First-principles data

* LaPdSb [P63/mmc]: HSE06 density of states within about 0.4 eV of the Fermi level 0.315 states/eV per atom
* HfO6PtSr2 [C2/m]: HSE06 calculated smallest direct gap 3.594 eV
* CCoFe2Sc [P4/mmm]: r2SCAN+rVV10 volume 11.7 Å³ per atom
* AlHf2Zn [Amm2]: PBEsol volume 18.2 Å³ per atom